Simulation summary

When RbPbIrH₆ (space group P3m1) is calculated with DFT-LDA (remark: doubtful: it includes the strain energy of another functional's geometry), the energy of formation is -0.26 eV per atom.
When HfMnCuRh (space group F4̄3m) is calculated with PET-OMat-S (machine-learned potential), the energy of formation is -0.29 eV per atom.
We ran HSE on Mg2LaCu2 (space group I4/mmm) and found that its energy of formation is -0.15 eV per atom.
We ran DFT-LDA on Ta₂VC₃ (space group P4/mmm) (remark: doubtful: it includes the strain energy of another functional's geometry) and found that its energy of formation is -0.57 eV per atom.
When Sn₃S₂Se₄ (space group Cm) is calculated with r²SCAN (remark: doubtful: it includes the strain energy of another functional's geometry), the energy of formation is -0.45 eV per atom.
We ran PET-OMat-S (machine-learned potential) on CoAuSn₄ (space group P4/mmm) and found that its energy of formation is -0.09 eV per atom.
When Ta₂AuAl (space group Cmm2) is calculated with HSE (remark: doubtful: it includes the strain energy of another functional's geometry), the energy of formation is -0.21 eV per atom.
When AgHg2GaTe4 (space group I-42m) is calculated with HSE, the energy of formation is -0.34 eV per atom.
When Hf2TiSe6 (space group R-3) is calculated with optB86b-vdW (remark: doubtful: it includes the strain energy of another functional's geometry), the energy of formation is -1.27 eV per atom.
We ran HSE on L12 Cu₃Al (space group Pm3̄m) and found that its energy of formation is -0.19 eV per atom. Experiment gives Cu3Al (phase not stated) a formation enthalpy of -16.8 kcal/mol, or -0.182 eV/atom (298 K).
When TaIrGe (space group F4̄3m) is calculated with MS2 (remark: doubtful: it includes the strain energy of another functional's geometry), the energy of formation is -0.59 eV per atom.
When NbTe3Se8 (space group C2/m) is calculated with HSE06+D3(BJ), the energy of formation is -0.16 eV per atom.